Computed values

We ran MS-PBEl on trigonal Mo6BGe2 (space group No. 162) (remark: doubtful: the cell and its end members may not have kept one structure) and found that its mixing enthalpy with respect to P-31m Mo2Ge and P-31m Mo2B is -17.19 meV per atom.